Formula  Symmetry  Case  experimental value  Method  Remark  Result
NiAs-type magnesium selenide  P6<sub>3</sub>/mmc  (10-10)-oriented surface, 10.0 Å thick film  bulk MgSe (zinc blende, F-43m): band gap 4.05 eV (300 K)  LDA  -  computed electronic band gap 1.95 eV
Sc5SiS5  C2/m  -  -  PBEsol  -  N(E) within ~0.4 eV of E<sub>F</sub> 0.211 states/eV per atom
Ba3Mg2  P4/mmm  (110) surface, 12.1 Å film  -  MACE-MPA-0 (machine-learned potential)  -  E<sub>surf</sub> 0.32 J m⁻²
MgTiZn  P4/nmm  -  -  MS-B86bl  -  computed electronic band gap 0.00 eV
NiTa2O6  P42/mnm  P substituting for Ni, 1 in 4  -  DD-RSH-CAM  doubtful  computed largest eigenvalue gap in the neighborhood of the Fermi level 2.079 eV; computed highest occupied to lowest unoccupied eigenvalue gap 0.000 eV; net magnetic moment of the simulation cell (spin only) 1 μ_B; largest local magnetic moment (spin contribution) 1.836 μ_B
Cr23C6-type Co<sub>23</sub>B<sub>6</sub>  -  aluminum incorporated on the cobalt sublattice (AlCo) (next to 12 Co), site fraction 1/23  -  PBEsol+DMFT  -  largest long-lived d-shell local moment in the paramagnetic state 1.032 μ_B; largest instantaneous d-shell magnetic moment 1.708 μ_B
ScCoCuSn  F-43m  neutral tin-on-scandium antisite defect (SnSc), 32-atom supercell  -  r2SCAN+rVV10  doubtful: the cells may differ in a second way, such as a distortion that only some of them made, so their differences needn't come from the stated change  N(E) within ~0.4 eV of E<sub>F</sub> 0.616 states/eV per atom
KH<sub>3</sub>Cu<sub>2</sub>P<sub>2</sub>O<sub>8</sub>F<sub>2</sub>  C2/m  neutral fluorine self-interstitial (F<sub>i</sub>), 36-atom cell, chemical potentials of the pure elements  -  r2SCAN+D3(BJ)-ATM  -  formation enthalpy -0.63 eV